Computed values

ZrTi2Nb6 [Fmmm]
functional: r2SCAN
mean nearest-neighbour (NN) distance of zirconium for a coordination number of 14: 3.107 Å

InGaAl2Sb4 [P-42m]
functional: PET-OMat-S+D3(BJ) (machine-learned potential)
remark: without LO-TO splitting
top zone-centre optical mode: 316 1/cm

GaAsSSe3 [P1, #1], using the InAsSSe3 cell parameters
functional: PBEsol
minimum optical phonon frequency ω_min at the Γ point (imaginary modes negative): 35.30 1/cm

Tl2PdF3Br [Amm2, #38]
functional: r²SCAN0
calculated energy gap: 3.81 eV